{"formula": "trigonal CoRuF₆", "sg": "P312, no. 149", "xc": "r²SCAN", "magnetic moment [Bohr magnetons per atom]": 0.62}
{"formula": "tetragonal BeNa₂F₄", "sg": "I4̄2m, no. 121", "xc": "SevenNet-0 (machine-learned potential)", "remark": "doubtful: the cell is unstable against strain in DFT", "C11 [GPa]": 83.17, "C12 [GPa]": 18.73, "C13 [GPa]": -0.24, "C33 [GPa]": 21.42, "C44 [GPa]": -10.11}
{"formula": "hexagonal Ti₅Ge₃C", "sg": "P6₃/mcm, no. 193", "xc": "GGA-PBEsol", "formation energy per atom [eV per atom]": -0.86}
{"formula": "rhombohedral Nb₂Os₃Sn₂", "sg": "R3m, no. 160", "case": "uniaxial strain ε = -3% along [0001]", "xc": "r²SCAN", "lattice parameter a [Å]": 4.505, "lattice parameter c [Å]": 21.05, "calculated density [g/cm^3]": 13.39, "average nearest-neighbor distance [Å]": 2.639, "shortest Sn–X distance (X in the first shell) [Å]": 2.617, "maximum first-shell bond length around tin [Å]": 3.318}